Calculations on substitutional Ir on the Si site (Ir_Si) in tetragonal HfSiO₄ (I4₁/amd) with HSE06 yield a nearest-neighbour Ir–O distance, charge state +2 of 1.74 Å, an iridium displacement from the lattice site in the +2 charge state of 0.30 Å, a nearest-neighbour Ir–O distance, charge state +1 of 1.80 Å, an iridium displacement from the lattice site in the +1 charge state of 0.00 Å, a nearest-neighbour Ir–O distance, charge state 0 of 1.85 Å and an iridium displacement from the lattice site in the 0 charge state of 0.01 Å.